First-principles data

the reaction SiH2I* → SiH2* + I* on Si-terminated PtSi(011) (axes b < a < c); RPBE//rev-vdW-DF2 (remark: not checked against measurements); reaction energy E_rxn, non-interacting separate adsorbates: -0.16 eV
bare (0001) face of beta-Si3N4, Si atom (bonded to 3 C and N) of intact adsorbed SiMe3(NMe2), areal coverage of 0.67 per square nanometer; r2SCAN+rVV10 (remark: the surface is metastable, as it has a lower form; at best metastable, as a reacted form is lower); d(Si–C): 1.87 Å; d(Si–N): 1.90 Å; vertical offset Δz from the highest non-H atom of the pre-adsorption surface: 2.7 Å
aqueous reaction between the HF2⁻ anion and SiCl(OH)2-Cl that breaks the Si–Cl bond, microsolvated by 3 extra waters, 1 mol/L etchant, associative route; ωB97M-V/C-PCM//B3LYP-D4 (remark: this method missed its lab check); ΔG‡ at 25 °C (maximum rise in G from the reactants or any prior minimum): 32.2 kJ mol⁻¹; decadic logarithm of the Eyring–Polanyi rate per bond in s⁻¹ at 25 °C with etchant at 1 mol dm⁻³: 7.1
initially clean a-InGaZnO4 with substitutional S_O at an areal density of 1.7 nm⁻², lateral cell area of 1.16 nm²; r2SCAN+rVV10 (remark: from a provisional projection; one patch of a glass that a learned potential made); mean S-Ga ICOHP for added S bonded to 2 Ga: -6.35 eV; mean ICOBI per S–Ga bond, added S with 2 Ga neighbours: 0.97
amorphous In-Ga-Zn oxide (In:Ga:Zn = 2:3:1), O atom (bonded to 3 In; 3.29 Å from the defect) at an O vacancy (charge +2; the missing O was bonded to 2 In, 1 Ga and 1 Zn; nearest metals Ga at 1.7 Å, Zn at 2.1 Å, In at 2.4 Å, In at 2.5 Å and In at 3.5 Å); HSE06 on r2SCAN geometries (remark: such values missed their lab check; a learned potential made the glass; includes a lasting rearrangement of the glass); ¹⁷O C_Q: -4.82 MHz
amorphous In-Ga-Zn oxide (In:Ga:Zn = 4:2:3), O atom (bonded to 3 In and 1 Zn; 2.97 Å from the defect) at interstitial H (charge +1; as a hydroxyl; nearest metals Zn at 2.3 Å, Zn at 2.4 Å, Zn at 2.8 Å, In at 2.9 Å and Zn at 2.9 Å); DFT-r2SCAN (remark: such values missed their lab check; a learned potential made the glass); ¹⁷O C_Q: 2.94 MHz; quadrupolar asymmetry parameter ηQ: 0.77
amorphous In-Ga-Zn oxide (In:Ga:Zn = 3:1:2), O atom (bonded to 3 In and 2 Zn; to 3 In and 1 Zn without the defect; 2.85 Å from the defect) at an O vacancy holding one H (charge -1; as H on metal; the missing O was bonded to 3 In and 1 Zn; nearest metals Zn at 1.7 Å, In at 2.1 Å, In at 2.4 Å, In at 2.5 Å and In at 3.5 Å); HSE06 on r2SCAN geometries (remark: such values missed their lab check; a learned potential made the glass; it may ionize in a larger cell; metals trap two of the electrons, and in HSE06 such forms are almost never as stable as charge +1); ¹⁷O C_Q: -1.58 MHz
a free-standing (100) film of 6 cation layers cut from antipolar orthorhombic (Pbca) HfO2, indexed on a 10.0 × 5.2 × 5.0 Å cell, with 3 H2O taken up on each face per 26 Å² cell; r2SCAN+rVV10 (remark: not checked against measurements); mean metal–ligand bond distance ⟨d⟩ in metal layer 1 numbered from the surface and averaged over the two faces: 2.122 Å; mean metal–ligand bond distance ⟨d⟩ in metal layer 2 numbered from the surface and averaged over the two faces: 2.132 Å; mean metal–ligand bond distance ⟨d⟩ in metal layer 3 numbered from the surface and averaged over the two faces: 2.132 Å